transition-state theory on optB88-vdW//r2SCAN+rVV10 (no better than guessing on published processes) run on bare Mo(110) versus amorphous SiO2 with 4.1 OH per nm², initial uptake of tricarbonyl(trimethylenemethane)ruthenium after the inhibitor butanal (100 Pa; a full layer wherever it stays), precursor at 10 Pa (remark: r2SCAN+rVV10 missed its lab check on sticking probabilities; first steps on ideal surfaces, not a film's selectivity; one patch of a glass that a learned potential made; the reference surface relaxed to a lower form; the slab has a lower form; this approach missed its lab check on selectivity; uptake on Mo(110) may be too high) finished: log10(R_Mo(110)/R_SiO2) for uptake at 150 °C = -34.7